First-principles data

MAX-phase GaTa2C by BLYP -> density of states within about 0.2 eV of the Fermi level 0.443 states/eV per atom
Ag8Ge (I4/mmm, No. 139) by mBEEF -> volume 17.4 Å³ per atom
Cu4Al (P213), +1% biaxial strain in the (001) plane by DFT (PBEsol) -> volume 12.2 Å³ per atom
W5Ti4 (P-3m1, No. 164), -1% isotropic strain within the (10-10) plane by HSE03 -> theoretical band gap 0.00 eV
WMoZr6N12 (Cm, No. 8), uniaxial strain ∥ [010]: +1.5% by r2SCAN meta-GGA -> mean electron mass 0.97 electron masses
MgHg2SeTe2 (P3m1, No. 156) by PET-OMat-S (machine-learned potential) (remark: without LO-TO splitting) -> top optical phonon 228 cm⁻¹
GaAlAu2Se4 (I222, No. 23) by PET-MAD-S 1.6+D3(BJ) (machine-learned potential) -> shear modulus (Hill average) 15.70 GPa, Young's modulus (Hill average) 39.67 GPa, Poisson's ratio (Hill average) 0.263
NiCrW (Imma, No. 74), +2% isotropic strain within the (010) plane by DFT (PBEsol) -> volume 12.5 Å³ per atom
CrTa4NbSi6 (P2/m) by r²SCAN+rVV10 -> volume 16.6 Å³ per atom
SnAg2SbBi2 (Cm, No. 8) by r2SCAN meta-GGA -> bulk modulus 62 GPa
Pb2CSn (Ama2) by LAK -> density of states within about 0.2 eV of the Fermi level 0.280 states/eV per atom
PtMoW2 (R-3m, No. 166) by DFT (PBEsol) -> energy of formation 0.18 eV per atom
Lu3NbO7 (Pnma) by mBEEF (remark: doubtful) -> mean electron mass 2.35 electron masses
Cs2NbI6 (Fm-3m), -1.2% biaxial strain in the (110) plane by PET-OMAD-S (machine-learned potential) -> energy relative to the unstrained cell 1.016 meV/atom, mean in-plane stress, positive in tension -0.349 GPa
Cu5AgNi2 (C2/m, No. 12), +2% biaxial strain parallel to (010), zero out-of-plane strain by PET-OMat-S (machine-learned potential) -> energy relative to the unstrained cell 9.594 meV/atom, mean in-plane stress, positive in tension 5.922 GPa
ZnCu2MgO4 (C2, No. 5) by DFT (PBEsol) -> theoretical band gap 0.00 eV